First-principles data

the gas-phase ligand-exchange reaction BHBr₂ + SiH₄ → BH₂Br + SiH₃Br was studied in PW6B95-D3(BJ)//ωB97X-D3(BJ) (remark: not checked against measurements), where its H(products) − H(reactants) at 298 K equals -5.4 kJ mol⁻¹.
Within ωB97X-D3(BJ), the Nb(CH₂)(CH₃)₂Cl₂···H₂O product complex formed by gas-phase abstraction from Nb(CH₃)₃Cl₂ by OH (total electron spin 1/2) is found to have a carbon–hydrogen distance for the bond that the reaction cleaves of 3.56 Å, a C–H Mayer BO (bond cleaved in the reaction) of 0.00, an O-H bond distance (bond that forms during the reaction) of 0.97 Å and a Mayer bond order (MBO) of the O–H bond created during the reaction of 0.96.
A Si dangling bond (backed by three Si, a centre of the Pb family) near the interface of SiO2 on Si0.75Ge0.25(110) strained to Si (0.7 Å into the Si0.75Ge0.25 from interface 2, total charge 0, reaction: Si• + H2O → Si-OH + H) was studied in HSE06 + transition-state theory with a kT/h prefactor (remark: one path at one site in one model; the bonds that change differ from those named; the released atom ends up bonded, not free; the products have a lower arrangement; not checked against measurements), where its log10(k_reverse [s⁻¹]) at 125 °C, incl. ZPE equals 6.2 and its log10(k_reverse [s⁻¹]) at 400 °C, incl. ZPE equals 9.2.
A C atom (in C6H5CoO; bonded to O and Co) of the adsorbed product of the step CoCp(CO)2 → Co(C5H5)(CO)* + CO* on bare Al(111) (coverage 0.91 per nm²) was studied in r2SCAN+rVV10 (remark: the product may have lower forms), where its r(C-O) equals 1.17 Å, its r(C-Co) equals 1.70 Å and its vertical distance above the highest heavy atom of the adsorbate-free surface equals 2.3 Å.
Within HSE06 ΔSCF on r2SCAN+rVV10 geometries, a surface O atom (bonded to H and 3 Y; donating an H bond to O; 0.6 Å below the adsorbate-free surface's top heavy atom) beside reacted EtOH (split into C2H5O (on Y) and H (on O)) on hydroxylated bixbyite Y₂O₃(111) substrate with 3.1 × 10¹⁴ bridging OH groups/cm² (0.52 nm⁻² coverage) (remark: its lab check passed, but had no case like this; other products may be lower) is found to have a binding energy Eb of the oxygen 1s level with respect to the vacuum level of the surface without adsorbates (calibrated to one measured line) of 535.21 eV and a XPS chemical shift of O 1s from the substrate component of 2.40 eV.
N_2O≡Si dangling bond near the Si(001)/Si₂N₂O interface (3.4 Å into the amorphous Si2N2O from interface 2, total charge 0, reaction: Si• + HF → Si-F + H) was studied in r2SCAN+rVV10 (remark: one path at one site in one model; the released atom ends up bonded, not free; an end point may not be fully relaxed; more than one step, with one saddle converged; not checked against measurements), where its reverse barrier equals 2.08 eV.
Within ωB97X-D3(BJ), the vapor-phase conversion of IrCl(CO)₂ into IrH(CH₃O)Cl(CO)₂ via CH₃OH oxidative addition is found to have an atomic charge of Ir in the first reactant from Hirshfeld population analysis of 0.11 e, an O–H interatomic distance for the bond undergoing reaction in the second reactant of 0.96 Å, a Mayer bond order of the second reactant's reacting oxygen–hydrogen bond of 0.98 and a Hirshfeld charge of the oxygen atom in the second reactant of -0.26 e.
Within HSE06, a silicon dangling bond back-bonded to three silicon atoms near the interface of HfO₂ with Si(001) (0.7 Å into the Si from interface 2, the lower (001) face of Si against HfO2, total charge -1, reaction: Si-H → bare Si + H in a nearby bond) (remark: one path at one site in one model; this method missed its lab check) is found to have an energy of the transition state relative to the neutral passivated site alone and an electron at the conduction edge of Si of 1.84 eV.
an O vacancy near the interface of amorphous SiO2 on rutile SnO2(101) (1.9 Å into the rutile SnO2 from interface 1, total charge 0, reaction: the O vacancy + H2 → 2 H on its cations) was studied in RPBE (remark: one path at one site in one model; the H2 is bound to the site; not checked against measurements), where its formation energy of the initial state from the neutral site and gas-phase H₂ equals 1.66 eV, its apparent reaction barrier measured from the isolated neutral site and gaseous H₂ equals 1.89 eV and its formation energy of the final state from the neutral site and gas-phase H₂ equals 0.65 eV.
Within optB88-vdW//rev-vdW-DF2, the reaction Ru(hfac)2(CO)2(g) + 6 (CH3)2NNH2(g) → Ru(s) + 6 CH3NCH2(g) + 6 HCN(g) + 6 CO(g) + H2(g) + 12 HF(g) (hfac: hexafluoroacetylacetonate) (remark: this method missed its lab check, putting depositions too far uphill) is found to have an electronic energy of reaction of 10.22 eV, a reaction free energy at 200 °C with each gas at 1 bar of -10.18 eV, a reaction free energy at 300 °C with each gas at 1 bar of -13.95 eV and a reaction free energy at 400 °C with each gas at 1 bar of -17.73 eV.
Zn on Ga's site in β-Ga2O3 [C2/m] (on the Ga site with 4 O neighbours at a mean 1.84 Å, net spin 1 μB at charge 0 and 0 μB at charge -1, in a metastable form at charge -1) was studied in r2SCAN (remark: from an extrapolated curve; such barriers missed their lab check, and real ones can be far lower), where its Eb (Marcus), electron capture, q = 0 equals 2.25 eV.
Mn substituting for Sn (Mn_Sn) in tetragonal rutile tin dioxide (charge -1, spin 2, about C2h symmetry, nucleus: Sn with 6 O at 2.06 to 2.10 Å, 3.66 Å from the atom with the most spin, mean of 2 alike) was studied in PBEsol on HSE06 geometries (remark: the isotropic part lacks core polarization), where its Fermi contact term of the ¹¹⁹Sn hyperfine interaction equals -44.1 MHz and its axial component b of the tin-119 hyperfine tensor (A∥ = A_iso + 2b) equals -0.88 MHz.
Within PBEsol, Re3 supported on 4H-SiC(0001) with one H bonded to every surface Si atom (lowest energy found, reactions with the surface allowed) (remark: the same calculation in r2SCAN+rVV10 missed its lab check; it reacts with the surface, and a lower structure may well be missing) is found to have an average adatom–adatom binding energy per atom of the cluster, isolated-adatom reference (positive = attractive) of 1.42 eV, a formation energy per atom with respect to bulk metal of 3.18 eV and a cluster binding energy per atom with respect to atoms in vacuum (> 0 if bound) of 5.60 eV.
Within PBEsol on HSE06 geometries, S on O's site next to Sn on Si's site in alpha-quartz SiO2 [P3221] (charge -1, spin 1/2, about C1 symmetry, nucleus: S with 1 Si at 2.04 Å and 1 Sn at 2.49 Å, part of the defect, 2.49 Å from the atom with the most spin) (remark: the isotropic part lacks core polarization) is found to have an isotropic component of the sulfur-33 hyperfine interaction of 38.1 MHz and an anisotropic ³³S hyperfine parameter b (A∥ = a + 2b) of 30.2 MHz.
Within harmonic transition-state theory on rev-vdW-DF2, cyclo[CH₂CH₂CH₂CH₂CH₂CH₂CH₂CH₂]* + * → cyclo[CH₂CH₂CH₂CH₂CH₂CH₂CH₂CH]* + H* over Pt(111) (remark: this method missed its lab check on barriers) is found to have a log10(k1/s⁻¹), forward step, T = 200 °C of 6.2, a log10(k1/s⁻¹), forward step, T = 300 °C of 7.3, a log10(k1/s⁻¹), forward step, T = 400 °C of 8.1, a log10 kb (s⁻¹ per site, unit coverages) at 300 °C of 6.3 and a log10 of the reactive uptake coefficient per gas-surface collision at T = 300 °C of -1.9.
One Xe atom in amorphous GeSe2 was studied in r2SCAN on r2SCAN+rVV10 geometries (remark: not checked against measurements; a learned potential made the glass; in some cells counted from a lower form of the glass), where its solution energy at the most stable site (relative to the free gas, negative if bound, median of 5 cells) equals 0.18 eV.
The reaction Si-N + HCl → Si-Cl + H-N of one molecule with one Si-N bond in Hf₂Si₂O₅N₂ (amorphous) (one typical site, r(Si–N) = 1.7 Å, CN of attacked Si = 2 O + 2 N, CN of leaving N = 3 Si, θ(Si–N–Si) = 122°, 123° from the reacting bond) was studied in rev-vdW-DF2 on r2SCAN+rVV10 geometries (remark: the same calculation in r2SCAN+rVV10 missed its lab check on reaction energies; a learned potential made the glass; other bonds change too; the search is unsure in glasses with a metal; the molecule splits at another bond first), where its ΔrE relative to the infinitely separated molecule and glass, negative if exoergic equals 2.74 eV.
layered hexagonal phase of ZnO with a cadmium cation fraction of 25%, constrained to stay flat (wz (0001) in-plane lattice, ε∥ = +3%, 1 SQS, Zn₃₆Cd₁₂O₄₈) was studied in r2SCAN+rVV10 (remark: not checked against measurements), where its a-axis length equals 3.419 Å and its lattice parameter c equals 4.716 Å.
Within rev-vdW-DF2, the reaction SiH3Cl* → SiH2Cl* + H* on Si-terminated PtSi(011) (axes b < a < c) precovered with 5.1 F per nm² (1.58 nm² cell) (remark: this method missed its lab check on clean surfaces' barriers; the surface itself rearranges; the layer rearranges into a higher form than its reference, and a lower one may exist; the products may have a lower form, or attract; the top lies below the separated reactants or products) is found to have an Ea,rev (from separately adsorbed products) of -0.29 eV.
the aqueous cleavage of the Si-O bond of Si(OSiH3)(OH)F-OSiH3 (a cluster model of SiO2) by two HF (3 further explicit waters, etchant at 1 mol/L, its parts already together, an alternative to the lowest path found, associative path) was studied in r2SCAN-D4/SMD//B3LYP-D4 (remark: this method missed its lab check), where its Gibbs free energy barrier at 25 °C (largest rise from the reactants or any preceding minimum) equals 43.3 kJ mol⁻¹.
Nb on Hf's site next to a vacancy of O in monoclinic HfO2 [P21/c] (charge -2, spin 1/2, on the O site with 4 Hf at a mean 2.20 Å, about C1 symmetry, nucleus: Hf with 6 O at 2.07 to 2.26 Å, 3.14 Å from the atom with the most spin) was studied in PBEsol on HSE06 geometries (remark: hardly checked against measurements for such a metal; the isotropic part lacks core polarization), where its isotropic hyperfine coupling constant of ¹⁷⁷Hf equals -15.9 MHz and its axial part (A∥ − A_iso)/2 of the ¹⁷⁷Hf hyperfine tensor equals -0.87 MHz.
The reaction Ge-Se + HF → Ge-F + H-Se of one molecule with one Ge-Se bond in GeSe (amorphous) (in the product state after cleavage of one typical Ge–Se bond (length 2.4 Å, Ge–Se–Ge angle 98°, Ge center bound to 4 Se, departing Se to 2 Ge)) was studied in r2SCAN+rVV10 (remark: a learned potential made the glass), where its distance of the departing selenium atom from the attacked germanium atom equals 3.31 Å, its d(Ge–F) between the attacked atom and the F from the molecule equals 1.79 Å, its r(F_mol···H_transferred) equals 2.51 Å and its Se(leaving)–H(transferred) distance equals 1.48 Å.
Within DD-PBE0 on r2SCAN geometries, an Ru atom inserted into amorphous MgAl₂O₄ (in charge state +4, EF = (E_VBM + E_CBM)/2, averaged over the most favourable site per cell) (remark: not checked against measurements; a learned potential made the glass) is found to have an insertion energy relative to an isolated Ru atom of 0.00 eV.
A free-standing 0.65 nm thick (11-20) film of molybdenum phosphide (MoP) [#187] (4 atomic layers thick, top surface covered by an ordered oxygen overlayer at 5.6 atoms nm⁻², T = 300 K, current ∥ [11̄00]) was studied in PBEsol + non-self-consistent spin-orbit coupling on rescaled r2SCAN geometries (remark: not checked against measurements; a lower magnetic state may have been missed; functionals differ widely on its moments), where its ballistic conductance per unit width equals 1.76 G₀/nm, its conductance per unit cross-section in the ballistic limit equals 0.212 ×10¹⁵ S/m², its ratio of ballistic conductance per cross-sectional area to that of the bulk equals 0.342, its σ/σ_bulk (same constant τ) equals 0.0915 and its ballistic conductance normalised by that of the bare film for the same transport direction equals 0.558.